DFT results

Formula & Space group & Functional & Result \\
\hline
Cs$_2$NaLiSe$_2$ & Ibam & r2SCAN+rVV10 & Cs 5p orbital occupancy per atom 5.9; cesium 5p band centre (filled states only, valence band top at zero) -8.43 eV; Se 4p orbital occupancy per atom 5.4; selenium 4p band centre (filled states only, valence band top at zero) -0.76 eV \\
MnNiRuSi & F-43m & r2SCAN & Mn 3d orbital occupancy per atom 5.6; centre of gravity of the occupied Mn 3d states with respect to the Fermi energy -3.14 eV; Ni 3d orbital occupancy per atom 8.8; centre of gravity of the occupied Ni 3d states with respect to the Fermi energy -3.17 eV; Ru 4d orbital occupancy per atom 7.6; centre of gravity of the occupied Ru 4d states with respect to the Fermi energy -3.29 eV \\